Cs2 I6 K1 La1 [R3, #146] by r2SCAN (remark: doubtful) => hole effective mass m_h* harmonically averaged over directions 3.774 m_0
C4 Hf2 Si1 Ti1 [P3m1, #156] by HSE06 => theoretical direct gap E_g,dir 1.878 eV
MgLaAu2Zn2 [P-3m1] by rSCAN => theoretical band gap E_g 0.00 eV
Mg3PtZn2 [P4/mmm], on the lattice of Mg3PtAu2 by r2SCAN => ρλ along the c-axis 10.88 10⁻¹⁶ Ω m²